Computed values

formula & symmetry & system & theory & remark & result \\
\hline
TaVMn & Cmcm & neutral missing Mn atom, Mn-rich conditions & r2SCAN & - & formation energy of the unrelaxed defect 2.43 eV; net magnetic moment change Δμ 0.0 μ_B \\
CsCl-type YRh & - & (100) facet, terminated by Y over Rh & r2SCAN & - & E$_{vac}$ − E$_{F}$ 3.50 eV \\
ordered Mg$_{0.25}$Zn$_{0.75}$Se & P$\bar{4}$3m & missing Se atom & DD-RSH-CAM & - & ε(+2/0) − E$_{v}$ 1.97 eV; E$_{c}$ − ε(+2/0) 1.37 eV; ε(0/-1) − E$_{v}$ 3.22 eV; E$_{c}$ − ε(0/-1) 0.12 eV \\
ScFe$_{4}$Al & F$\bar{4}$3m & (100) facet, terminated by a half-occupied layer of Fe over Sc & r2SCAN & - & E$_{vac}$ − E$_{F}$ 3.67 eV \\
C$_{4}$H$_{12}$CaO$_{10}$ & P$\bar{1}$ & missing O atom, 2i site at (0.3, 0.14, 0.4), in equilibrium with the host's decomposition products & r2SCAN+rVV10 with HSE06 band edges & - & midgap formation energy 1.53 eV \\
Ge$_{0.627}$Si$_{0.373}$ & Fd$\bar{3}$m & random mixed crystal & HSE06 & - & energy separation between the VBM and the lowest conduction band at the L point 1.26 eV \\
Ag$_{2}$MgSnS$_{4}$ & I$\bar{4}$ & Ag on the Mg site & HSE06 & - & ε(+1/0) − E$_{v}$ 0.05 eV; E$_{c}$ − ε(+1/0) 1.88 eV; ε(0/-1) − E$_{v}$ 0.49 eV; E$_{c}$ − ε(0/-1) 1.43 eV \\
α-As$_{2}$Se$_{3}$ & - & Br incorporated on the Se sublattice, Wyckoff position 4e at (0.13, 0.62, 0.6) & r2SCAN+rVV10 with HSE06 band edges & - & ε(+1/0) − E$_{v}$ 1.03 eV; E$_{c}$ − ε(+1/0) 0.97 eV; ε(0/-1) − E$_{v}$ 1.51 eV; E$_{c}$ − ε(0/-1) 0.49 eV \\
L12 Mn3Ge & Pm-3m & dilute Sb solute & r2SCAN & it replaces Ge; with a chemical potential of -0.48 eV for the replaced atom & solution energy E$_{sol}$ (elemental solute reference) -0.02 eV \\
YbHgSn & P6$_{3}$mc & (10$\bar{1}$0) facet, terminated by HgSn over 2 Yb & r2SCAN & - & mean in-plane tensile surface stress 1.9 N/m \\
sulvanite Cu3VS4 & P-43m & Si on V's site, in the growth that favours it most & r2SCAN with HSE06 band edges & - & midgap formation energy 1.27 eV \\
Ba$_{2}$ZnN$_{2}$ & I4/mmm & Ba on the Zn site & r2SCAN with HSE06 band edges & - & 0–0 transition energy for electron capture starting from charge state +1 0.73 eV; relaxation energy for electron capture in charge state +1 0.36 eV; mean energy of the phonons coupled to electron capture by a center of charge +1 43 meV; classical ΔE$_{b}$ for nonradiative electron capture at charge +1 0.09 eV; luminescence band maximum for radiative capture of an electron by the defect with charge +1 0.37 eV; FWHM at 300 K of the luminescence from electron capture by a centre of charge +1 0.36 eV \\
Rb$_{2}$Li$_{14}$Pb$_{3}$O$_{14}$ & Immm & missing Pb atom, 4i Wyckoff site with reduced coordinates (0, 0, 0.23) & r2SCAN with HSE06 band edges & - & unpaired electron number in the q = +3 state 1; unpaired electron number in the q = +2 state 0.00; unpaired electron number in the q = +1 state 1; unpaired electron number in the q = 0 state 0.00; unpaired electron number in the q = -1 state 3; unpaired electron number in the q = -2 state 2 \\
ErPS & Pnma & (001) facet, terminated by 2 S over Er, from the bulk band edges & r2SCAN & 4f levels left out & ionisation energy 5.67 eV \\
α-TiNI & - & missing N atom & r2SCAN+rVV10 with HSE06 band edges & further charges may be stable & unpaired electron number in the q = +3 state 0.00; unpaired electron number in the q = +2 state 1; unpaired electron number in the q = +1 state 0.00 \\
B1 SrS & - & (210) facet, terminated by SrS over SrS, from the bulk band edges & r2SCAN+rVV10 & - & electron affinity 2.04 eV \\
Ru$_{7}$IrO$_{16}$ & Immm & dilute N incorporated on the O sublattice & r2SCAN & with a chemical potential of -1.46 eV for the replaced atom & solution energy E$_{sol}$ (elemental solute reference) 0.97 eV \\
MgCd$_{2}$S$_{3}$ & Cmc2$_{1}$ & (110) facet, terminated by MgCdS$_{2}$ over Cd$_{2}$S$_{2}$ & r2SCAN & - & mean in-plane tensile surface stress 0.1 N/m \\
BiMg$_{2}$O$_{2}$(PO$_{4}$) & Cmcm & neutral missing Mg atom, Mg-rich conditions & r2SCAN & - & formation energy 9.60 eV \\
CuP$_{4}$Se$_{3}$Cl & P2$_{1}$/c & - & r2SCAN+rVV10 & - & theoretical single-layer band gap 1.83 eV; theoretical monolayer direct band gap 1.94 eV \\
Pt$_{5}$Ga$_{3}$ & Cmmm & (010) facet, terminated by a half-occupied layer of Pt over Ga & r2SCAN & - & surface relaxation Δz of the outer Pt atoms (relative to the slab center, outward positive) -0.21 Å \\
YbOs$_{2}$Si$_{2}$ & I4/mmm & neutral missing Os atom, Os-rich conditions & r2SCAN & - & formation energy 1.79 eV \\
Ti$_{8}$ON$_{7}$ & Fm$\bar{3}$m & (311) facet, terminated by Ti (out of 3 Ti) over Ti & r2SCAN & - & E$_{vac}$ − E$_{F}$ 3.56 eV \\
Y$_{5}$Zn$_{4}$Al & P4/mmm & (110) facet, terminated by Y$_{5}$Zn$_{4}$Al over Y$_{5}$Zn$_{4}$Al & r2SCAN & - & γ$_{surf}$ 1.18 J/m2 \\